| compound | functional | result |
|---|---|---|
| rock-salt LiF(100)/hexagonal Si3N4(10-10) | r2SCAN+rVV10 | work per unit area to separate the interface into two free surfaces 1.43 J/m²; shortest interfacial contact distance 1.71 angstrom; interfacial dipole energy -3.77 eV |
| GaS on PtSeTe | r2SCAN+rVV10 | binding energy between the layers 12.9 meV Å⁻²; van der Waals gap 3.74 angstrom; interface dipole potential step -0.0347 eV |
| Im-3m Na(110) on I41/amd Sn(101), fit 4 | r2SCAN+rVV10 | work per unit area to separate the interface into two free surfaces 1.05 J/m²; shortest interfacial contact distance 3.07 angstrom; contact potential difference -1.15 eV |
| bcc Mo(100)/TiO2(100) [P42/mnm] | r2SCAN+rVV10 | shortest interfacial contact distance 1.98 angstrom; interfacial dipole energy -1.60 eV |